Calculated properties

| Compound | Symmetry | Case | Method | Remark | A$_{iso}$(¹⁸¹Ta) [MHz] |
|---|---|---|---|---|---|
| HfZrO$_{4}$ (hafnium zirconium oxide) | #7 | Al dopant on a Zr site neighboring a Ta dopant on a Hf site, polar orthorhombic phase, Hf and Zr in alternate (001) planes, charge -1, spin 1/2, about C1 symmetry, nucleus: Ta with 7 O at 2.01 to 2.29 Å, part of the defect and with the most spin | PBEsol on HSE06 geometries | transition-metal guests' couplings missed their lab check; much of the isotropic part may be the PAW potential's error; the PAW potential made test molecules' isotropic parts too large; the orbital term is left out, and may be large; the isotropic part lacks core polarization | -264 |
| zinc-blende GaAs | F-43m | Ta on Ga's site, charge 0, spin 1, about Td symmetry, nucleus: Ta with 4 As at 2.52 Å, part of the defect and with the most spin | HSE06 | transition-metal guests' couplings missed their lab check; much of the isotropic part may be the PAW potential's error; the PAW potential made test molecules' isotropic parts too large; the orbital term is left out, and may be large; the isotropic part lacks core polarization; in a test radical the isotropic part was over 25% off the all-electron value | -132 |